Computed values

formula	space group	system	method	remark	result	experimental value
ordered Sn₀.₁₂₅Ge₀.₂₅Si₀.₆₂₅	P3m1	phosphorus-on-silicon substitution (PSi) (site 4 of 10), 1 in 30	HSE	-	DOS within ~0.4 eV of EF 0.111 states/eV per atom	-
Rb₂ReCl₆	Fm-3m	-	MACE-MPA-0+D3(BJ) (machine-learned potential)	not the ground state	ΔEf -1.54 eV/atom	-
Co2Sn13	P-1	Ge substituting for Sn (site 1 of 7), 1 in 26	GGA-PBEsol	-	DOS within ~0.4 eV of EF 0.431 states/eV per atom	-
(100)-oriented CeNi₂P₂ surface	I4/mmm	3.9 Å film	r²SCAN	-	DOS within ~0.2 eV of EF 0.655 states/eV per atom; spin polarization near the Fermi level 39.68 %; largest local spin magnetic moment μ_spin 1.060 μ_B	-
beta-Ti₃Au	Pm-3n	tungsten-on-gold substitution (WAu), 6.25% W	r²SCAN	-	lattice constant a 5.086 Å; average distance from the dopant site to its 12 nearest neighbors 2.814 Å; change in cell volume per atom 0.096 %	-
KNbO3	Pm	As substituting for Nb, 1 in 6	sX-LDA	-	calculated largest eigenvalue gap in the neighborhood of the Fermi level 3.164 eV; calculated energy of the lowest unoccupied state relative to the highest occupied state 3.164 eV	-
GeO2	Pnma	(100) surface, 9.7 Å film	HSE	-	surface energy 1.48 J m⁻²	-
(111)-oriented Rb₂TaCl₆ surface	Fm-3m	23.0 Å film	r²SCAN	-	surface energy 0.09 J m⁻²	-
MgO	Fm-3m	Sr substituting for Mg, 1 in 27	DD-PBE0	-	calculated largest eigenvalue gap in the neighborhood of the Fermi level 7.672 eV; calculated energy of the lowest unoccupied state relative to the highest occupied state 7.672 eV	undoped MgO (Fm-3m): band gap 7.7 eV (approximate)
β-NiB₄O₇	-	-	PBEsol+DMFT	-	largest long-lived d-shell local moment in the paramagnetic state 1.884 μ_B; largest instantaneous d-shell magnetic moment 1.914 μ_B	-
(100)-oriented Cu₈Ge surface	I4/mmm	11.4 Å film	DFT-LDA	-	work function Φ 4.76 eV	-
Bi2OS2	C2/m	sheet, 2 layers	HISS+SOC	-	average electron effective mass 0.76 m_e	-
YbCu₄Al₈	Immm	neutral ytterbium antisite on the aluminum site (YbAl) (14-fold site), 26-atom cell	GGA-PBEsol	doubtful: it relaxed to a cell whose proportions differ from the given one's by over 8%	DOS within ~0.4 eV of EF 0.894 states/eV per atom	-
Zr3Ta2Ge3	P63/mcm	neutral Zr vacancy, 32-atom cell, from the pure elements	PET-MAD-S 1.6 (machine-learned potential)	-	energy of formation 3.06 eV	-
ordered Mg₀.₅Zn₁.₅SnO₄	Imm2	neutral zinc vacancy defect (VZn) (6-fold site), 28-atom cell	HSE	-	calculated largest eigenvalue gap in the neighborhood of the Fermi level 1.487 eV; calculated energy of the lowest unoccupied state relative to the highest occupied state 0.000 eV; largest local spin magnetic moment μ_spin 0.368 μ_B	-
ordered LaIr₂Sn₁.₅Ge₀.₅	P-4m2	neutral germanium antisite on the tin site (GeSn) (4-fold site), 30-atom cell, from the pure elements	GGA-PBEsol	-	energy of formation -0.63 eV	-
BeAg₂SnS₄	I-4	vanadium-on-tin substitution, 1 in 4	LDA+U	-	calculated energy of the lowest unoccupied state relative to the highest occupied state 0.578 eV	-
(110)-oriented ScSbSe surface	P4/nmm	13.4 Å film	r²SCAN	-	work function Φ 3.90 eV	-
Zn4S3Te	R3m	Bi substituting for Te (site 2 of 2), 1 in 6	GGA-PBEsol	-	substitution energy 1.59 eV	-
Co₃Si	I4/mcm	zinc-on-silicon substitution (ZnSi), 1 in 8	HSE	doubtful: the run may have ended in a false, metastable or unconverged electronic or spin state	DOS within ~0.4 eV of EF 0.240 states/eV per atom; spin polarization near the Fermi level -7.55 %; total spin moment ms of the cell 37.67 μ_B; largest local spin magnetic moment μ_spin 1.788 μ_B	-
delafossite PtCoO₂	-	lutetium-on-platinum substitution (LuPt), 1 in 7	r²SCAN	-	DOS within ~0.4 eV of EF 0.230 states/eV per atom	-
sphalerite zinc telluride	-	titanium-on-zinc substitution (TiZn), 1 in 16	PBEsol+U	-	total spin moment ms of the cell 1.999 μ_B; largest local spin magnetic moment μ_spin 1.455 μ_B	-
(110)-oriented TiV₅ surface	C2/m	10.9 Å film	GGA-PBEsol	-	work function Φ 3.94 eV	-
Sr₂NiSi₃	Pmm2	-	AM05	-	DOS within ~0.4 eV of EF 0.431 states/eV per atom	-
CaLaCo4P4	P4/mmm	-	r²SCAN	-	lattice constant a 3.834 Å; c 10.20 Å; volumetric mass density 5.964 g cm⁻³; avg. NN distance rNN 2.382 Å; shortest interatomic distance 2.208 Å	-
ZnCdHgS₃	Cc	-	r²SCAN	-	hole effective mass (harmonic mean over directions) 0.337 m_e; arithmetic mean of the Voigt and Reuss shear moduli 20.95 GPa; polycrystalline Young's modulus (Hill) 56.76 GPa; enthalpy of mixing ΔH_mix from the Cmc21 end members Cd₂HgS₃ and Zn₂HgS₃ 1.452 meV atom⁻¹; Poisson's ratio (Hill) 0.355; longitudinal wave velocity of the polycrystalline aggregate 4.075 km/s	-
ordered Ba₂.₅Sr₁.₅CaZn	Imm2	-	r²SCAN	-	DOS within ~0.4 eV of EF 1.194 states/eV per atom; arithmetic mean of the Voigt and Reuss shear moduli 7.94 GPa; polycrystalline Young's modulus (Hill) 19.86 GPa; enthalpy of mixing ΔH_mix from the P4/mmm end members Ba₄CaZn and Sr₄CaZn -2.014 meV atom⁻¹; Poisson's ratio (Hill) 0.251; longitudinal wave velocity of the polycrystalline aggregate 2.681 km/s	-
InAl₂B	C2/m	-	r²SCAN	-	calculated band gap Eg 0.00 eV	-
NbVI₆	P-31m	-	PBEsol+DMFT	-	largest long-lived d-shell local moment in the paramagnetic state 2.851 μ_B; largest instantaneous d-shell magnetic moment 3.048 μ_B	-
lithium niobite	P6₃/mmc	cadmium-on-niobium substitution (CdNb), 1 in 8	GGA-PBEsol	-	substitution energy 6.03 eV	-
(100)-oriented V₇Mo₂ surface	C2/m	9.0 Å film	AM05	-	work function Φ 3.28 eV	-
Sr4PtAg	P4/mmm	Hg substituting for Ag, 1 in 4	DFT-LDA	doubtful: it includes the strain energy of another functional's geometry	substitution energy -0.74 eV	-